Calculated properties

At the transition-state theory on r2SCAN+rVV10 level, SiH4 adsorbed on amorphous Si3N4 surface with 4.3 NH2 nm⁻² and 4.3 NH nm⁻² (1.16 nm² cell) (remark: not checked against measurements; one patch of a glass that a learned potential made; the slab has a lower form) shows an activation energy for molecular desorption from the Arrhenius equation at 250 °C of 0.26 eV, a log10(A_des / s⁻¹) for molecular desorption at 250 °C of 14.7, a log10 of the first-order rate constant for molecular desorption in s⁻¹ at 150 °C of 11.6, a log10 of the first-order rate constant for molecular desorption in s⁻¹ at 250 °C of 12.2, a log10 of the first-order rate constant for molecular desorption in s⁻¹ at 350 °C of 12.6 and a log10 of the first-order rate constant for molecular desorption in s⁻¹ at 450 °C of 12.8.